Simulation summary

## wurtzite AlN, Ca(Al)-Hf(Al) associate, charge +1, spin 1/2, about C1 symmetry, nucleus: Al with 4 N at 1.85 to 1.94 Å, 1.94 Å from the atom with the most spin
DD-PBE0 on HSE06 geometries results
²⁷Al nuclear quadrupole coupling constant (NQCC): 9.68 MHz
net spin within the atom's Voronoi cell: -0.001 electrons